Calculated properties

compound & space group & case & theory & remark & result \\
\hline
HfWO$_{5}$ & Cc & point defect $\mathrm{Ta_{W}}$, 1 in 4 & B3PW91 & - & calculated width of the largest electronic gap close to E$_{F}$ 2.113 eV; calculated HOMO-LUMO gap 1.978 eV; total magnetic moment per cell 1 μB; maximum spin magnetic moment on a single atom 0.642 μB \\
YbAg$_{2}$Si$_{2}$ & I4/mmm & - & r2SCAN & - & a-axis length 4.168 angstrom; c 10.66 angstrom; volumetric mass density 7.981 g/cm³; avg. NN distance r$_{NN}$ 2.574 angstrom; closest atom–atom distance 2.271 angstrom \\
Hf$_{2}$CrIn & P4/mmm & (110) facet, 6.9 Å film & r2SCAN & doubtful: the cells may be in different spin or electronic states, so their differences needn't come from the stated change & surface energy σ 1.58 J/m^2 \\
MnPt$_{3}$Cu & Cmcm & (110) facet, 7.6 Å film & PBEsol & not the ground state & surface energy σ 2.40 J/m^2 \\
YB & Cmcm & (100) facet, 3.5 Å film & r2SCAN & - & surface energy σ 1.62 J/m^2 \\
MnAu6CdAg & Cm & - & PET-OMat-S (machine-learned potential) & - & modulus of rigidity (Hill average) 25.58 GPa; Young's modulus (Voigt–Reuss–Hill average) 71.37 GPa; frequency of the highest optical mode at Γ in the computed cell 148.3 cm-1; MnAu$_{6}$Ag$_{2}$–MnAu$_{6}$Cd$_{2}$ mixing energy (C2/m endmembers as reference) -8.158 meV per atom; ν (Hill average) 0.395; polycrystalline longitudinal sound velocity 3.126 km s⁻¹ \\
Sc$_{3}$Zr$_{2}$Co$_{2}$ & C2/m & (001) facet, 14.9 Å film & BEEF-vdW & - & E$_{vac}$ − E$_{F}$ 2.91 eV \\
HfCo$_{4}$Ga$_{3}$ & P4/mmm & - & MACE-MPA-0 (machine-learned potential) & - & cell volume per atom 12.8 Å³ per atom \\
RuRh$_{4}$Pt$_{4}$ & I4/mmm & (100) facet, 12.2 Å film & r2SCAN & - & surface energy σ 2.37 J/m^2 \\
LaYCo$_{4}$ & Pmmm & point defect $\mathrm{Rh_{Co}}$ (site 2 of 2), 1 in 16 & TASK & - & N(E) within ~0.4 eV of E$_{F}$ 0.644 states/eV per atom; spin polarization near E$_{F}$ -35.41 %; total magnetic moment per cell 18.38 μB; maximum spin magnetic moment on a single atom 1.634 μB \\
SrCuAs & P63/mmc & (11-20) surface, 8.4 Å film & r2SCAN+SOC & - & electron affinity χ 2.67 eV \\
Au$_{5}$CuNi$_{3}$ & Fmm2 & - & PBEsol & - & cell volume per atom 14.2 Å³ per atom \\
In$_{5}$AlP$_{3}$As$_{3}$ & P1 & point defect $\mathrm{V_{P}}$ (q = 0) (site 3 of 3), 24-atom cell & r2SCAN & - & calculated HOMO-LUMO gap 0.000 eV \\
La$_{2}$Pd$_{2}$Sn & P4/mbm & (100) facet, 7.8 Å film & TM & doubtful: it includes the strain energy of another functional's geometry & surface energy σ 1.33 J/m^2 \\
InGa$_{3}$N$_{3}$As & Cm & (010) facet, 7.0 Å film & HISS & - & calculated E$_{g}$ 1.97 eV \\
SrLaAuIn & F$\bar{4}$3m & point defect $\mathrm{La_{In}}$ (q = 0), 32-atom cell, from the pure elements & HSE06 & doubtful: it includes the strain energy of another functional's geometry & defect formation enthalpy ΔH$_{f}$ 2.24 eV \\
YFe$_{2}$Ge$_{2}$ & I4/mmm & (100) facet, 7.9 Å film & r2SCAN & - & net spin moment 0.87 μB per atom \\
CsKPt2O4 & Amm2 & (010) surface, 12.7 Å film & HSE06 & - & E$_{vac}$ − E$_{F}$ 3.89 eV \\
MnRuNiAl & F-43m & neutral Al-on-Ru antisite, 32-atom cell, from the pure elements & PBEsol & - & defect formation enthalpy ΔH$_{f}$ 0.47 eV \\
A15 Mo3Pt & Pm-3n & Li substituting for Mo, 1 in 24 & optPBE-vdW & - & N(E) within ~0.4 eV of E$_{F}$ 1.028 states/eV per atom \\
MgGaAlSeS$_{2}$Te & P1 & - & HSE06 & - & ΔH$_{f}$ -0.99 eV per atom \\
Cd$_{2}$SnSeS$_{3}$ & P1 & - & r2SCAN & - & average electron effective mass 0.20 m₀ \\
TiMo2 & P-3m1 & (10-11) surface, 8.9 Å film & HSE06 & - & N(E) within ~0.2 eV of E$_{F}$ 0.898 states/eV per atom \\
MgTl2SnS4 & I-42m & Bi substituting for Sn, 1 in 4 & HSE06 & - & calculated width of the largest electronic gap close to E$_{F}$ 0.723 eV; calculated HOMO-LUMO gap 0.723 eV; total magnetic moment per cell 1 μB; maximum spin magnetic moment on a single atom 0.178 μB \\